First-principles data

Q: What does r²SCAN give for the (110) face of SrCaPtAu (space group F-43m) (10.2 Å thick layer) (remark: doubtful)?
A: The electronic density of states near the Fermi level (within about 0.2 eV) is 0.463 states/eV per atom.

Task: estimate the PBEsol result for the (11-20) face of Ta3Ru4Al (space group R-3m) (8.7 Å thick layer).
Answer: electronic density of states near the Fermi level (within about 0.2 eV) 0.568 states/eV per atom

Task: estimate the HSE06 result for neutral O_i in Nb2MoGa2 (space group P4/mbm) (supercell of 30 atoms).
Answer: electronic density of states near the Fermi level (within about 0.4 eV) 0.321 states/eV per atom

Task: estimate the MACE-MPA-0 (machine-learned potential) result for ZrCoNiSn (space group F-43m).
Answer: v_L (polycrystal) 4.950 km s⁻¹, isotropic aggregate V_S 2.266 km s⁻¹ and elastic Debye temperature θ_D 304.9 K

Q: What does optB88-vdW give for the (001) face of RbCuTe3 (space group C2/c) (3.8 Å thick layer)?
A: The calculated band gap E_g is 0.8 eV.

Q: What does r²SCAN give for Ca_Ti in 1T-TiSe2 (space group P-3m1) (1/9 substitution) (remark: doubtful: it includes the strain energy of another functional's geometry)?
A: The substitution energy is 1.2 eV.

Task: estimate the r2SCAN+rVV10 result for the (110) face of TiVCoAl (space group F-43m) (10.5 Å thick layer).
Answer: vacuum work function 4.4 eV

Q: What does r2SCAN+SOC give for neutral V_Ga in Ba3AuGa (space group Fmmm) (supercell size: 30 atoms, reference: pure elements)?
A: The E_form is 1.8 eV.